First-principles data

[DFT (PBEsol)] AlB3N4 (space group Pm), +3.6% shear strain between [100] and [010] (remark: doubtful): hole effective mass (harmonic mean over directions) = 0.943 m₀
[DFT (PBE)] α-tungsten trioxide (space group P4/nmm), +4.5% shear strain between [001] and [110] (remark: doubtful): hole effective mass (harmonic mean over directions) = 1.676 m₀
[DFT (PBEsol)] ordered Si0.5Ge0.5 (space group P-3m1): hole effective mass (harmonic mean over directions) = 0.175 m₀
[r2SCAN+rVV10] Sc2Ge2Te5 (space group P-3m1), -3% biaxial strain in the (0001) plane: hole effective mass (harmonic mean over directions) = 0.568 m₀, E_strain = 15.72 meV/atom, average in-plane stress (σxx + σyy)/2 (tensile > 0) = -3.075 GPa